DFT results

Ba2PdAu (P4/mmm)
functional: DFT (r2SCAN)
interband ε2 (3 eV): 8.1
interband ε2 (5 eV): 6.3

orthorhombic CuGaTiSe3 (Cmcm, no. 63)
functional: DFT (r2SCAN)
interband ε2 (3 eV): 10
interband ε2 (5 eV): 11

monoclinic NiV2Se6 (C2/m, no. 12)
functional: r2SCAN+rVV10
interband ε2 (0.5 eV): 8.1
interband ε2 (0.75 eV): 14
interband ε2 (1 eV): 14
interband ε2 (1.25 eV): 14
interband ε2 (1.5 eV): 13
interband ε2 (2 eV): 13

hexagonal Nb4AlC2S (P-6m2, no. 187)
functional: DFT (r2SCAN)
interband ε2 (3 eV): 14
interband ε2 (5 eV): 9.2